At the PBEsol ΔSCF on r²SCAN+rVV10 geometries level, a surface Hf atom (bonded to 6 O, and to O of the adsorbate; 1.5 Å below the adsorbate-free surface's top heavy atom) beside the adsorbed product of the step O-ZnEt* + H2O → O-Zn(OH)* + C2H6 (earlier: ZnEt2 binds at O-H and loses Et as C2H6) on monoclinic HfO₂(1̄11) hydroxylated to 2.3 bridged and 2.3 terminal OH groups/nm² (adsorption density 0.76 nm⁻²) (remark: its lab check passed, but had no case like this; its calibration, in a metal, may not carry over; the product may have lower forms; less sure for a transition metal in a compound) shows a BE(Hf 4f7/2) relative to E_vac of the surface prior to adsorption (single-line experimental calibration) of 21.10 eV.
At the transition-state theory on HSE06-D3(BJ)//r²SCAN+rVV10 level, the reaction O-SiH2(NEt2)* + N2H4 → O-SiH2(NHNH2)* + HNEt2 (co-reactant's ligand exchange; following O-H* + SiH2(NEt2)2 → O-SiH2(NEt2)* + HNEt2; the grafted Si is bonded to one O of the surface) on (101) face of α-cristobalite (SiO₂) bearing 4.9 single silanols (≡Si–OH) per square nanometre (1.63 nm² supercell) (remark: r2SCAN+rVV10 missed its lab check on barriers; a higher saddle may lie on the way; the products lie above the transition state) shows a log10 of the gas-surface reaction rate per available site (s⁻¹) at a reactant partial pressure of 1 Torr and 100 °C of -0.2, a log10 of the gas-surface reaction rate per available site (s⁻¹) at a reactant partial pressure of 1 Torr and 200 °C of -0.3, a log10 of the gas-surface reaction rate per available site (s⁻¹) at a reactant partial pressure of 1 Torr and 300 °C of -0.3, a log10 of the gas-surface reaction rate per available site (s⁻¹) at a reactant partial pressure of 1 Torr and 400 °C of -0.2, a base-10 log of the elementary-step rate constant, in s⁻¹, from the adsorbed initial state at 100 °C of 0.8 and a base-10 log of the elementary-step rate constant, in s⁻¹, from the adsorbed initial state at 200 °C of 3.0.